HSE06 run on Mg17RuMo6O36 (P1) finished: formation enthalpy = -2.37 eV/atom
r2SCAN run on IrCu2O3 (C2/m) finished: formation enthalpy = -0.63 eV/atom
r²SCAN+rVV10 run on Y2GaS (Cmcm) finished: formation enthalpy = -1.56 eV/atom
r²SCAN+rVV10 run on Sr5Pt2CuAgSb4Cl2 (P2/m) finished: formation enthalpy = -1.32 eV/atom
r2SCAN run on Pt3Ta (Pm-3m) finished: formation enthalpy = -0.57 eV/atom
r2SCAN run on SnKAs (P6_3mc) finished: formation enthalpy = -0.50 eV/atom
r²SCAN+D4 run on BiLi5Te (P6_3/mmc) finished: formation enthalpy = -0.85 eV/atom
B3LYP run on CdCa26C27Se9 (P3m1) finished: formation enthalpy = -0.74 eV/atom
r2SCAN run on Zr2NbGe2 (Cmmm) finished: formation enthalpy = -0.82 eV/atom
r²SCAN+rVV10 run on CdSiAsP (I212121) finished: formation enthalpy = -0.23 eV/atom
r2SCAN run on OsHf16Zn15O48 (P1) finished: formation enthalpy = -2.82 eV/atom
r2SCAN run on AuCa2C8 (C2/m) finished: formation enthalpy = -0.16 eV/atom
r²SCAN+rVV10 run on Ti24ZnCu3Se48Br (Pm) finished: formation enthalpy = -1.22 eV/atom
r²SCAN+U run on NaY8Mn7O24 (P-1) finished: formation enthalpy = -3.01 eV/atom
r2SCAN run on ZnCo4FeSi2 (P4/mmm) finished: formation enthalpy = -0.33 eV/atom
r²SCAN+rVV10 run on Mo2TaTe5I (Pmmn) finished: formation enthalpy = -0.33 eV/atom
r2SCAN run on AlTc (P4/mmm) finished: formation enthalpy = -0.29 eV/atom
HSE06 run on BiAlB2O6 (R-3) finished: formation enthalpy = -2.35 eV/atom
r2SCAN run on NbNaRb2F6 (I4/mmm) finished: formation enthalpy = -3.08 eV/atom
r²SCAN+rVV10 run on GaZnIO6 (P4_2nm) finished: formation enthalpy = -1.16 eV/atom
r2SCAN run on RbCdAs (P213) finished: formation enthalpy = -0.48 eV/atom
r2SCAN run on ordered Hf0.5Zr1.5Pd (P4mm) finished: formation enthalpy = -0.45 eV/atom
r2SCAN run on Cu5TeS3 (Pnma) finished: formation enthalpy = -0.19 eV/atom
rev-vdW-DF2 run on In3RhS6 (Fdd2) finished: formation enthalpy = -0.53 eV/atom